When K2AuH5 (I4mm) is calculated with PBEsol+D3, the volume is 16.1 Å³/atom. When Rb3NbO4 (Imm2) is calculated with SCAN+rVV10, the volume is 22.7 Å³/atom.